Simulation summary

DFT (r2SCAN) predicts that K₂AuI₃Br₂ [#2] has an excess enthalpy over a mechanical mixture of C2/m K₂AuI₅ and C2/m K₂AuBr₅ of 0.273 meV/atom.